{"formula": "ordered Si₀.₅Ge₀.₅", "sg": "P3̄m1, no. 164", "case": "+2.4% equibiaxial strain in (0001)", "xc": "HSE", "calculated smallest direct gap [eV]": 0.566}
{"formula": "LiNbO3-type magnesium metasilicate", "experiment": "MgSiO3 (enstatite, Pbca): band gap = 8.8 eV (300 K, normal-incidence specular reflectance)", "xc": "PBE0@PBE", "calculated smallest direct gap [eV]": 7.799}
{"formula": "TiSn₂S₄Se₂", "sg": "P3m1, no. 156", "xc": "r2SCAN+D3(BJ)", "calculated smallest direct gap [eV]": 0.543}
{"formula": "WMo3Se4Te4", "sg": "Pm", "case": "+2.25% biaxial strain in the (001) plane", "xc": "HSEsol", "calculated smallest direct gap [eV]": 1.367}